We ran r2SCAN+U on CsVF3 [R3m, #160] and found that its heat of formation is -3.05 eV atom⁻¹.

When NaOsO3 [Pnma, #62] is calculated with DFT-r2SCAN, the mean atomic volume is 10.8 Å^3/atom.

We ran r2SCAN+U on Sr2MnWO6 [P2_1/c, #14] and found that its modulus of rigidity is 64 GPa and its Young's modulus (Y) is 166 GPa.

When NaLiPdSe2 [Cmc2_1, #36] is calculated with r2SCAN+rVV10, the calculated density is 4.91 g/cm³, the signed distance to the hull of all other phases (positive above) is 31 meV atom⁻¹ and the crystal binding energy relative to isolated atoms is 3.46 eV atom⁻¹.

When ZnSbF6 [P-1, #2] (spin-restricted) is calculated with r2SCAN+U+rVV10, the calculated density is 4.75 g/cm³.

We ran DFT-HSE06 on BaReO3 [P6_3/mmc, #194] and found that its theoretical smallest direct gap is 2.52 eV, its calculated density is 9.11 g/cm³ and its signed distance to the hull of all other phases (positive above) is 28 meV atom⁻¹.

We ran r2SCAN+rVV10 on CuPd2F6 [Pbca, #61] and found that its largest atomic magnetic moment is 1.36 μ_B, its volume magnetization μ0M is 0.00 T and its energetic preference for ferromagnetism over the lowest-lying alternative ordering is -68 meV per magnetic atom.

When calcium sulphate (CaSO4) [P-6, #174] (compare: structure) is calculated with LDA against the same structure relaxed again, the E − E_ref (LDA, ref: lower-energy structure in the trial report) is 454 meV atom⁻¹.

When lithium iron fluorosulphate (LiFe(SO4)F) [P1, #1] is calculated with r2SCAN+U, the modulus of rigidity is 32 GPa and the Young's modulus (Y) is 85 GPa.

When W4Fe4Si3As [P-43m, #215] is calculated with DFT-r2SCAN, the excess of occupied over unoccupied states in the immediate vicinity of EF is -69 % and the density of states on the low-DOS side of the Fermi energy is 0.16 per eV per atom.

We ran DFT-r2SCAN on a (100)-oriented surface of DyMo4Fe8 [I4/mmm, #139] and found that its surface formation energy is 2.56 J/m².

When Ni6CuGa [P4/mmm, #123] is calculated with DFT-r2SCAN, the calculated density is 9.25 g/cm³, the signed distance to the hull of all other phases (positive above) is 39 meV atom⁻¹, the crystal binding energy relative to isolated atoms is 4.43 eV atom⁻¹ and the D(EF) is 0.75 per eV per atom.